DFT results

TaVB [P4$_2$/mnm, no. 136] by r2SCAN → E$_{form}$ -0.02 eV per atom
ScHf$_6$N [C2/c, no. 15] by r2SCAN → E$_{form}$ -0.52 eV per atom